DFT results

| Compound | Space group | Case | experiment | Method | Result |
|---|---|---|---|---|---|
| rock-salt AgBr | Fm-3m | - | AgBr (phase not stated): smallest direct gap 4.44 eV (4.2 K, exciton peak plus binding energy, optical absorption) | r2SCAN+SOC | calculated smallest direct gap 3.019 eV |
| HfZrN2 | P4/mmm | +2.4% biaxial strain in the (001) plane | - | MACE-MPA-0 (machine-learned potential) | strain-induced change in total energy 21.34 meV per atom; average in-plane stress (tensile positive) 11.25 GPa |